## ScAlN2 [P-4m2], at 4 GPa
r²SCANh results
theoretical smallest direct gap: 4.120 eV

## CsCl-type PdMn, +1% isotropic strain within the (110) plane
GGA-PBEsol results
remark: not the ground state; without LO-TO splitting
top optical phonon: 212 cm⁻¹

## Ga2Ag2La [I4/mmm]
SOGGA results
lowest optical phonon at the zone centre (negative if imaginary): 54.29 cm⁻¹

## Ir7V [Fm-3m]
GGA-PBEsol results
resistivity at 300 K: 8.3 μΩ cm

## 15R-SiC [R3m], +1.6% biaxial strain in the (11-20) plane, other dimensions held
HSE results
lowest optical phonon at the zone centre (negative if imaginary): 168.0 cm⁻¹

## MoSi2-type Ti2Pd [I4/mmm]
HSE03 results
density of states within about 0.2 eV of the Fermi level: 0.506 states/eV per atom
mean Fermi velocity: 5.190 10⁵ m/s

## ZnCu2Mg3O6 [Pm]
rVV10 results
net moment: 0.00 μB per atom

## CdBaH2O2At2 [Cm]
GGA-PBEsol results
static permittivity: 9.6

## Cs2Li2Cd2Te3Se [C2]
GGA-PBEsol results
longitudinal speed of sound in a polycrystal: 2.701 km/s
transverse speed of sound in a polycrystal: 1.548 km/s
elastic Debye temperature: 162.3 K

## BaSrBr2 [R-3m]
GGA-PBEsol results
elastic Debye temperature: 108.0 K

## Ga4BAs5 [I-4m2]
HSE results
theoretical smallest direct gap: 1.213 eV

## YIr4In [F-43m]
LDA results
energy of formation: -0.38 eV per atom

## PdV5 [Cmmm], ε_[001] = -2.25%, uniaxial
HSE results
theoretical band gap: 0.00 eV

## MgBa2F6 [P-3m1]
GGA-PBEsol results
energy of formation: -3.76 eV per atom

## AuGeAs2 [C2/m], at 5 GPa
PET-OMAD-S (machine-learned potential) results
volume: 18.4 Å³ per atom

## ZrK2H6 [P-62m]
GGA-PBEsol results
bulk modulus: 38 GPa